4H-SiC, defect pair of a beryllium atom occupying a silicon lattice site and a fluorine interstitial defect, lowest-energy configuration for each charge state by DD-r2SCAN (remark: not checked against measurements) => ε(0/-) − E$_v$ 1.28 eV, pressure coefficient of ε(0/-1) − E$_V$ -4 meV/GPa, pressure coefficient of the (0/-1) transition level relative to the conduction band, as depth below the CBM 7 meV/GPa